We ran r²SCAN+U shifted to the HSE06 gap on Ba₂UO₄ (Pbam) and found that its calculated absorption onset relative to the band gap is 0.15 eV, its E_onset (direct absorption, α = 10/μm) is 3.09 eV, its direct-transition absorption coefficient α(589 nm) is 1.9 per μm and its maximum theoretical PV efficiency for a 0.5-micrometer-thick absorber (direct absorption only) is 21.4 %.
We ran r²SCAN shifted to the HSE06 gap on MgZrNi2Bi2 (I-42d) and found that its calculated absorption onset relative to the band gap is 0.30 eV, its E_onset (direct absorption, α = 10/μm) is 0.87 eV, its direct-transition absorption coefficient α(589 nm) is 48 per μm and its maximum theoretical PV efficiency for a 0.5-micrometer-thick absorber (direct absorption only) is 5.0 %.
When Rb₄Np₃PuS₈ (R3̄m) is calculated with r²SCAN+rVV10 shifted to the HSE06 gap, the calculated absorption onset relative to the band gap is 0.03 eV, the E_onset (direct absorption, α = 10/μm) is 2.15 eV, the direct-transition absorption coefficient α(589 nm) is 6.3 per μm and the maximum theoretical PV efficiency for a 0.5-micrometer-thick absorber (direct absorption only) is 24.9 %.
When K2As2Se3S (P1) is calculated with r²SCAN+rVV10 shifted to the HSE06 gap, the calculated absorption onset relative to the band gap is 0.25 eV, the E_onset (direct absorption, α = 10/μm) is 2.72 eV, the direct-transition absorption coefficient α(589 nm) is 0.00 per μm and the maximum theoretical PV efficiency for a 0.5-micrometer-thick absorber (direct absorption only) is 13.1 %.
When RbBaAs₃ (C2/m) is calculated with r²SCAN+rVV10 shifted to the HSE06 gap, the calculated absorption onset relative to the band gap is 0.06 eV, the E_onset (direct absorption, α = 10/μm) is 2.40 eV, the direct-transition absorption coefficient α(589 nm) is 3.3 per μm and the maximum theoretical PV efficiency for a 0.5-micrometer-thick absorber (direct absorption only) is 29.0 %.
We ran r²SCAN shifted to the HSE06 gap on Ca₂PtO₄ (Pbca) and found that its calculated absorption onset relative to the band gap is 0.20 eV, its E_onset (direct absorption, α = 10/μm) is 3.19 eV, its direct-transition absorption coefficient α(589 nm) is 0.00 per μm and its maximum theoretical PV efficiency for a 0.5-micrometer-thick absorber (direct absorption only) is 9.6 %.
When NaYCd₂O₄ (I4/mmm) is calculated with r²SCAN shifted to the HSE06 gap, the calculated absorption onset relative to the band gap is 0.99 eV, the E_onset (direct absorption, α = 10/μm) is 4.17 eV, the direct-transition absorption coefficient α(589 nm) is 0.00 per μm and the maximum theoretical PV efficiency for a 0.5-micrometer-thick absorber (direct absorption only) is 3.2 %.
We ran r²SCAN shifted to the HSE06 gap on K2Tc3S6 (C2/c) and found that its calculated absorption onset relative to the band gap is 0.11 eV, its E_onset (direct absorption, α = 10/μm) is 2.20 eV, its direct-transition absorption coefficient α(589 nm) is 6.2 per μm and its maximum theoretical PV efficiency for a 0.5-micrometer-thick absorber (direct absorption only) is 23.7 %.
When BiPaSe₄ (P2/m) is calculated with r²SCAN+rVV10 shifted to the HSE06 gap, the calculated absorption onset relative to the band gap is 0.37 eV, the E_onset (direct absorption, α = 10/μm) is 2.56 eV, the direct-transition absorption coefficient α(589 nm) is 0.00 per μm and the maximum theoretical PV efficiency for a 0.5-micrometer-thick absorber (direct absorption only) is 12.6 %.
We ran r²SCAN+rVV10 shifted to the HSE06 gap on Cs2BaPb2S4 (C2/m) and found that its calculated absorption onset relative to the band gap is 0.22 eV, its E_onset (direct absorption, α = 10/μm) is 3.07 eV, its direct-transition absorption coefficient α(589 nm) is 0.82 per μm and its maximum theoretical PV efficiency for a 0.5-micrometer-thick absorber (direct absorption only) is 17.8 %.
We ran r²SCAN+rVV10 shifted to the HSE06 gap on CdMnIn4Se8 (P-4) and found that its calculated absorption onset relative to the band gap is 0.05 eV, its E_onset (direct absorption, α = 10/μm) is 2.92 eV, its direct-transition absorption coefficient α(589 nm) is 2.6 per μm and its maximum theoretical PV efficiency for a 0.5-micrometer-thick absorber (direct absorption only) is 21.8 %.
When Tl₂CuCl₂F₂ (Cmce) is calculated with r²SCAN+rVV10 shifted to the HSE06 gap, the calculated absorption onset relative to the band gap is 0.10 eV, the E_onset (direct absorption, α = 10/μm) is 3.13 eV, the direct-transition absorption coefficient α(589 nm) is 0.00 per μm and the maximum theoretical PV efficiency for a 0.5-micrometer-thick absorber (direct absorption only) is 8.9 %.
We ran r²SCAN+U shifted to the HSE06 gap on V₄Si₄O₁₃ (P1̄) and found that its calculated absorption onset relative to the band gap is 0.06 eV, its E_onset (direct absorption, α = 10/μm) is 1.15 eV and its maximum theoretical PV efficiency for a 0.5-micrometer-thick absorber (direct absorption only) is 25.8 %.
We ran r²SCAN+rVV10 shifted to the HSE06 gap on MgCdSe2 (I-42d) and found that its calculated absorption onset relative to the band gap is 0.03 eV, its E_onset (direct absorption, α = 10/μm) is 3.68 eV, its direct-transition absorption coefficient α(589 nm) is 0.00 per μm and its maximum theoretical PV efficiency for a 0.5-micrometer-thick absorber (direct absorption only) is 10.5 %.
When Bi25O38 (P1) is calculated with r²SCAN shifted to the HSE06 gap, the calculated absorption onset relative to the band gap is 0.86 eV, the E_onset (direct absorption, α = 10/μm) is 4.12 eV, the direct-transition absorption coefficient α(589 nm) is 0.00 per μm and the maximum theoretical PV efficiency for a 0.5-micrometer-thick absorber (direct absorption only) is 7.5 %.
When SrCaSn (Pnma) is calculated with r²SCAN shifted to the HSE06 gap, the calculated absorption onset relative to the band gap is 0.24 eV, the E_onset (direct absorption, α = 10/μm) is 1.55 eV, the direct-transition absorption coefficient α(589 nm) is 65 per μm and the maximum theoretical PV efficiency for a 0.5-micrometer-thick absorber (direct absorption only) is 18.6 %.
We ran r²SCAN+rVV10 shifted to the HSE06 gap on NaTlPuBr₆ (P3̄1c) and found that its calculated absorption onset relative to the band gap is 0.19 eV, its E_onset (direct absorption, α = 10/μm) is 2.82 eV, its direct-transition absorption coefficient α(589 nm) is 5.0 per μm and its maximum theoretical PV efficiency for a 0.5-micrometer-thick absorber (direct absorption only) is 26.0 %.
We ran r²SCAN+U shifted to the HSE06 gap on Al₂CrO₅ (Cmcm) and found that its calculated absorption onset relative to the band gap is 0.11 eV, its E_onset (direct absorption, α = 10/μm) is 2.72 eV, its direct-transition absorption coefficient α(589 nm) is 0.00 per μm and its maximum theoretical PV efficiency for a 0.5-micrometer-thick absorber (direct absorption only) is 8.4 %.
When AgGaPoSe (I2₁2₁2₁) is calculated with r²SCAN+rVV10 shifted to the HSE06 gap, the calculated absorption onset relative to the band gap is 0.06 eV, the E_onset (direct absorption, α = 10/μm) is 2.07 eV, the direct-transition absorption coefficient α(589 nm) is 11 per μm and the maximum theoretical PV efficiency for a 0.5-micrometer-thick absorber (direct absorption only) is 22.0 %.
We ran r²SCAN+rVV10 shifted to the HSE06 gap on Cs₂Y₂PaS₆ (C2/m) and found that its calculated absorption onset relative to the band gap is 0.03 eV, its E_onset (direct absorption, α = 10/μm) is 4.70 eV, its direct-transition absorption coefficient α(589 nm) is 4.0 per μm and its maximum theoretical PV efficiency for a 0.5-micrometer-thick absorber (direct absorption only) is 18.8 %.
We ran r²SCAN+rVV10 shifted to the HSE06 gap on Sr₆AsP₂Cl₃ (C2/m) and found that its calculated absorption onset relative to the band gap is 0.18 eV, its E_onset (direct absorption, α = 10/μm) is 2.59 eV, its direct-transition absorption coefficient α(589 nm) is 0.00 per μm and its maximum theoretical PV efficiency for a 0.5-micrometer-thick absorber (direct absorption only) is 15.1 %.
We ran r²SCAN+rVV10 shifted to the HSE06 gap on C₁₂H₁₅ClN₄O₇ (P1̄) and found that its calculated absorption onset relative to the band gap is 0.00 eV, its E_onset (direct absorption, α = 10/μm) is 2.34 eV, its direct-transition absorption coefficient α(589 nm) is 0.00 per μm and its maximum theoretical PV efficiency for a 0.5-micrometer-thick absorber (direct absorption only) is 13.1 %.
When Ba2Sr2As2O (I4/mmm) is calculated with r²SCAN+rVV10 shifted to the HSE06 gap, the calculated absorption onset relative to the band gap is 0.02 eV, the E_onset (direct absorption, α = 10/μm) is 2.72 eV, the direct-transition absorption coefficient α(589 nm) is 5.3 per μm and the maximum theoretical PV efficiency for a 0.5-micrometer-thick absorber (direct absorption only) is 31.7 %.
We ran r²SCAN shifted to the HSE06 gap on Rb₃Np₂O₅F₂ (I4/mmm) and found that its calculated absorption onset relative to the band gap is 0.10 eV, its E_onset (direct absorption, α = 10/μm) is 2.79 eV, its direct-transition absorption coefficient α(589 nm) is 0.00 per μm and its maximum theoretical PV efficiency for a 0.5-micrometer-thick absorber (direct absorption only) is 8.0 %.
We ran r²SCAN+rVV10 shifted to the HSE06 gap on NaZn₂AlTe₄ (I4̄2m) and found that its calculated absorption onset relative to the band gap is 0.10 eV, its E_onset (direct absorption, α = 10/μm) is 3.14 eV, its direct-transition absorption coefficient α(589 nm) is 0.00 per μm and its maximum theoretical PV efficiency for a 0.5-micrometer-thick absorber (direct absorption only) is 15.9 %.
We ran r²SCAN+rVV10 shifted to the HSE06 gap on Tl₂MnCrS₄ (Fddd) and found that its calculated absorption onset relative to the band gap is 0.17 eV, its E_onset (direct absorption, α = 10/μm) is 2.03 eV, its direct-transition absorption coefficient α(589 nm) is 15 per μm and its maximum theoretical PV efficiency for a 0.5-micrometer-thick absorber (direct absorption only) is 26.4 %.
When IrSi₃P₃ (P1) is calculated with r²SCAN shifted to the HSE06 gap, the calculated absorption onset relative to the band gap is 0.62 eV, the E_onset (direct absorption, α = 10/μm) is 2.33 eV, the direct-transition absorption coefficient α(589 nm) is 0.71 per μm and the maximum theoretical PV efficiency for a 0.5-micrometer-thick absorber (direct absorption only) is 13.3 %.
We ran r²SCAN+rVV10 shifted to the HSE06 gap on K₂UNp₂S₆ (C2/m) and found that its calculated absorption onset relative to the band gap is 0.11 eV, its E_onset (direct absorption, α = 10/μm) is 2.22 eV, its direct-transition absorption coefficient α(589 nm) is 0.00 per μm and its maximum theoretical PV efficiency for a 0.5-micrometer-thick absorber (direct absorption only) is 17.9 %.
We ran r²SCAN+rVV10 shifted to the HSE06 gap on Tl₃Bi₂CrS₆ (C2/m) and found that its calculated absorption onset relative to the band gap is 0.33 eV, its E_onset (direct absorption, α = 10/μm) is 1.96 eV, its direct-transition absorption coefficient α(589 nm) is 13 per μm and its maximum theoretical PV efficiency for a 0.5-micrometer-thick absorber (direct absorption only) is 23.4 %.
We ran r²SCAN+rVV10 shifted to the HSE06 gap on Li₂PbRuCl₈ (P1̄) and found that its calculated absorption onset relative to the band gap is 0.13 eV, its E_onset (direct absorption, α = 10/μm) is 1.58 eV, its direct-transition absorption coefficient α(589 nm) is 10 per μm and its maximum theoretical PV efficiency for a 0.5-micrometer-thick absorber (direct absorption only) is 27.7 %.
We ran r²SCAN+rVV10 shifted to the HSE06 gap on Cs2TeS2 (Cmc21) and found that its calculated absorption onset relative to the band gap is 0.06 eV, its E_onset (direct absorption, α = 10/μm) is 2.65 eV, its direct-transition absorption coefficient α(589 nm) is 0.00 per μm and its maximum theoretical PV efficiency for a 0.5-micrometer-thick absorber (direct absorption only) is 18.6 %.
When PbP7 (P21/c) is calculated with r²SCAN shifted to the HSE06 gap, the calculated absorption onset relative to the band gap is 0.47 eV, the E_onset (direct absorption, α = 10/μm) is 2.09 eV, the direct-transition absorption coefficient α(589 nm) is 10 per μm and the maximum theoretical PV efficiency for a 0.5-micrometer-thick absorber (direct absorption only) is 18.9 %.